Calculated properties

- Co-Pd-Sn compound Co₂PdSn₄ in R3̄m, rhombohedral, +0.75% biaxial strain in the (0001) plane: PBEsol average volume per atom 19 Å^3/atom
- Pd-Fe compound Pd₇Fe in Fm3̄m, cubic: PBEsol average volume per atom 14 Å^3/atom